{"formula": "Ba₃Mg₇In₂", "sg": "P2/m", "xc": "r²SCAN", "shortest Mg–In distance [Å]": 2.92, "shortest Ba–In distance [Å]": 3.68}
{"formula": "WRh2Ir", "sg": "Amm2", "xc": "r²SCAN", "optical reflectivity R at 450 nm [%]": 64, "optical reflectivity R at 550 nm [%]": 62, "optical reflectivity R at 633 nm [%]": 61, "optical reflectivity R at 650 nm [%]": 60}
{"formula": "K₂Co(H₂P₂O₇)₂·2H₂O", "sg": "P1̄", "xc": "r²SCAN+U", "saturation magnetisation μ_0M_s [T]": 0.098}
{"formula": "C₁₁H₁₁ClN₄O₂", "sg": "Cc", "xc": "r²SCAN+rVV10", "average volume of carbon atoms by Bader partitioning [Å^3]": 8.4, "average volume of hydrogen atoms by Bader partitioning [Å^3]": 5.6, "average volume of oxygen atoms by Bader partitioning [Å^3]": 18.6, "average volume of nitrogen atoms by Bader partitioning [Å^3]": 13.7, "average volume of chlorine atoms by Bader partitioning [Å^3]": 30.5}
{"formula": "C₆H₈FNO₂", "sg": "P4₁", "xc": "r²SCAN+rVV10", "conduction-band effective mass [m_e]": 3.80}
{"formula": "CaNbF₆", "sg": "C2", "xc": "r²SCAN", "electron effective mass at 3° from the c axis [m_e]": 12}
{"formula": "C₁₀H₁₈CuN₄O₁₄P₄", "sg": "P1̄", "xc": "r²SCAN+rVV10", "electron effective mass mn* (density of states) [m_e]": 13, "NC (300 K) [cm^-3]": 1.2e+21, "ΔE to next CB (same spin) [eV]": 2.64, "energy separation to the opposite-spin conduction band minimum [eV]": 2.66, "effective mass of holes [m_e]": 13, "hole density-of-states effective mass [m_e]": 5.7}
{"formula": "Na₃Sr₃Bi₂Sb", "sg": "P6̄2m", "xc": "r²SCAN shifted to the HSE06 gap with spin–orbit coupling", "refractive index for 589 nm light polarised normal to the c axis": 4.22, "index of refraction for c-polarized light (589 nm)": 3.55}